[r²SCAN+rVV10] Ga₃Os [P4₂/mnm, no. 136]: calculated density = 9.38 g/cm^3, energy above the lowest-energy combination of other phases = -113 meV/atom, cohesive energy of the solid = 4.70 eV atom⁻¹
[r2SCAN] Al₂₈MgO₄₂ [R-3, no. 148], non-spin-polarized: calculated density = 3.92 g/cm^3, cohesive energy of the solid = 6.26 eV atom⁻¹
[PBEsol] Ta₂TiC₃ [Immm, no. 71]: calculated density = 11.62 g/cm^3, energy above the lowest-energy combination of other phases = -3 meV/atom, electronic DOS g(EF) = 0.30 per eV per atom
[r²SCAN+rVV10] wolframite-type MnMoO4 [P2/c]: calculated density = 5.38 g/cm^3, energy above the lowest-energy combination of other phases = -75 meV/atom, cohesive energy of the solid = 5.67 eV atom⁻¹ [measured: MnMoO4 (α, C2/m): density = 4.05 g/cm³ (297 K, pycnometry)]
[HSE06] Hf2AgN [Cmcm]: calculated density = 12.61 g/cm^3, energy above the lowest-energy combination of other phases = 30 meV/atom
[HSEsol] Sc₇LuAg₈Cs₁₆Br₄₈ [Fm-3m, no. 225]: calculated density = 4.67 g/cm^3, energy above the lowest-energy combination of other phases = 4 meV/atom
[r²SCAN+rVV10] Pb₂Te₃ [C2/c, no. 15]: calculated density = 7.78 g/cm^3, energy above the lowest-energy combination of other phases = 78 meV/atom, cohesive energy of the solid = 3.06 eV atom⁻¹
[r²SCAN+rVV10] Sn₂ZnMgAs₄ [I-4, no. 82]: calculated density = 4.98 g/cm^3, energy above the lowest-energy combination of other phases = 8 meV/atom, cohesive energy of the solid = 3.15 eV atom⁻¹
[PBEsol] Ni₃Co₄ [P6₃/m, no. 176]: calculated density = 9.41 g/cm^3, energy above the lowest-energy combination of other phases = 16 meV/atom, electronic DOS g(EF) = 1.02 per eV per atom
[r2SCAN] GdCN₂Cl [P2₁/m, no. 11]: calculated density = 5.29 g/cm^3, energy above the lowest-energy combination of other phases = -17 meV/atom, cohesive energy of the solid = 5.87 eV atom⁻¹
[r²SCAN+rVV10] Y₂AsO [Pmmn, no. 59]: calculated density = 5.37 g/cm^3, energy above the lowest-energy combination of other phases = 42 meV/atom, cohesive energy of the solid = 6.16 eV atom⁻¹, electronic DOS g(EF) = 0.32 per eV per atom
[r2SCAN] Sn₁₆Cu₁₉ [P1, no. 1]: calculated density = 8.31 g/cm^3, energy above the lowest-energy combination of other phases = 22 meV/atom, cohesive energy of the solid = 3.58 eV atom⁻¹, electronic DOS g(EF) = 0.34 per eV per atom
[r²SCAN+rVV10] XeF₇I [I4/m, no. 87]: calculated density = 4.38 g/cm^3, energy above the lowest-energy combination of other phases = -20 meV/atom, cohesive energy of the solid = 2.25 eV atom⁻¹ [measured: density = 4.05 g/cm³ (single crystal, X-ray density, X-ray diffraction)]
[r2SCAN] Hf₃CSb [Cmcm, no. 63]: calculated density = 12.36 g/cm^3, energy above the lowest-energy combination of other phases = -30 meV/atom, cohesive energy of the solid = 6.64 eV atom⁻¹, electronic DOS g(EF) = 0.40 per eV per atom
[r²SCAN+U] MgMnO₅P [Cc, no. 9]: calculated density = 3.62 g/cm^3, energy above the lowest-energy combination of other phases = 46 meV/atom
[r2SCAN] Hg₃AsO₇B [Pna2₁, no. 33]: calculated density = 7.84 g/cm^3, energy above the lowest-energy combination of other phases = 40 meV/atom, cohesive energy of the solid = 3.65 eV atom⁻¹
[r2SCAN] ZnRhCa₄ [C2/c, no. 15]: calculated density = 3.12 g/cm^3, energy above the lowest-energy combination of other phases = 24 meV/atom, cohesive energy of the solid = 2.81 eV atom⁻¹, electronic DOS g(EF) = 0.58 per eV per atom
[r2SCAN] HgPd₅Se [P4/mmm, no. 123]: calculated density = 11.62 g/cm^3, energy above the lowest-energy combination of other phases = -18 meV/atom, cohesive energy of the solid = 3.59 eV atom⁻¹, electronic DOS g(EF) = 0.33 per eV per atom
[r²SCAN+rVV10] HfMgO₃ [R3c, no. 161]: calculated density = 7.39 g/cm^3, energy above the lowest-energy combination of other phases = 41 meV/atom, cohesive energy of the solid = 6.90 eV atom⁻¹
[r2SCAN] α-ThSi2-type LaSi₂: calculated density = 4.94 g/cm^3, energy above the lowest-energy combination of other phases = -13 meV/atom, cohesive energy of the solid = 5.13 eV atom⁻¹, electronic DOS g(EF) = 0.44 per eV per atom [measured: density = 5 g/cm³ (tetragonal, ThSi2 type)]
[r²SCAN+rVV10] TeSe₅ [C2, no. 5]: calculated density = 5.18 g/cm^3, energy above the lowest-energy combination of other phases = 1 meV/atom, cohesive energy of the solid = 2.67 eV atom⁻¹
[r2SCAN] Co₃FeNb₂ [P6₃/mmc, no. 194]: calculated density = 8.82 g/cm^3, energy above the lowest-energy combination of other phases = 86 meV/atom, cohesive energy of the solid = 5.36 eV atom⁻¹, electronic DOS g(EF) = 1.11 per eV per atom
[r²SCAN+rVV10] TlRe3Se4Cl2 [P-1]: calculated density = 8.09 g/cm^3, energy above the lowest-energy combination of other phases = -2 meV/atom, cohesive energy of the solid = 4.70 eV atom⁻¹
[r2SCAN] CuPt₄NiFe₂ [P4mm, no. 99]: calculated density = 15.47 g/cm^3, energy above the lowest-energy combination of other phases = 64 meV/atom, cohesive energy of the solid = 5.33 eV atom⁻¹, electronic DOS g(EF) = 0.64 per eV per atom